Crystal; Symmetry; System; Theory; Isomer shift against CaSnO3 or SnO2 (Sn) [mm/s]; Quadrupole splitting (Sn) [mm/s]; Field gradient Vzz (Sn) [×10²¹ V/m²]; Field gradient's asymmetry (Sn)
La5Zn2Sn; I4/mcm; Sn-119 Moessbauer spectrometry; r2SCAN; 1.85; 1.02; -12.3; 0.00
Ca4PdSn; C2/c; Sn-119 Moessbauer spectrometry; r2SCAN; 1.91; -1.20; 14.5; 0.01
HfRuRhSn; I-4m2; Sn-119 Moessbauer spectrometry; r2SCAN; 1.28; -0.08; 0.97; 0.00